r2SCAN+rVV10 gives a supported Ti cluster (6 atoms) on clean TiO2(110) in the rutile structure (remark: depends on the slab's thickness; this method missed its lab check; reactions weren't searched for, so a lower one may exist) an energy difference E(surface bonds broken) − E(lowest intact form) of -2.44 eV.
r2SCAN+rVV10 gives Mg_4 on H-terminated Si(100)-(2×1), one H per dimer atom (remark: this method missed its lab check; reactions weren't searched for, so a lower one may exist) an energy difference E(surface bonds broken) − E(lowest intact form) of -0.65 eV.
r2SCAN+rVV10 predicts that a 6-atom Pd nanocluster on a single-layer 1T-PtSe2 nanosheet (remark: this method missed its lab check; reactions weren't searched for, so a lower one may exist) has an energy difference E(surface bonds broken) − E(lowest intact form) of -2.65 eV.
r2SCAN+rVV10 gives the Fe_6 cluster on the clean wurtzite ZnO(10-10) surface (remark: this method missed its lab check; reactions weren't searched for, so a lower one may exist) an energy difference E(surface bonds broken) − E(lowest intact form) of -0.63 eV.
r2SCAN+rVV10 predicts that a 3-atom Au cluster on TiN(111), with a full layer of F in the places of the next N (remark: an idealized termination; this method missed its lab check; reactions weren't searched for, so a lower one may exist) has an energy difference E(surface bonds broken) − E(lowest intact form) of -0.15 eV.
r2SCAN+rVV10 gives Ru 6-atom cluster on α-cristobalite SiO2(101) with 4.9 Cl per square nanometre (remark: this method missed its lab check; reactions weren't searched for, so a lower one may exist) an energy difference E(surface bonds broken) − E(lowest intact form) of -1.61 eV.